BAl2P2As [I-4m2, tetragonal] by HSE06 => theoretical minimum direct band gap 1.601 eV
L12 YIn3, (001) in-plane biaxial strain of +1.5%, no out-of-plane cell relaxation by LDA => mean density of states in a window of roughly ±0.2 eV centred on EF 0.440 states/eV per atom, average vF 7.287 10⁵ m/s, E_strain 5.205 meV atom⁻¹, mean in-plane stress σ∥ (positive = tensile) 2.379 GPa
orthorhombic calcium bromide by PET-OMAD-S (machine-learned potential) => bulk modulus B 20 GPa
Al3AsSb2 [P3m1, trigonal], +3% axial strain along [0001] at fixed cross-section by LAK => electron effective mass 0.12 mₑ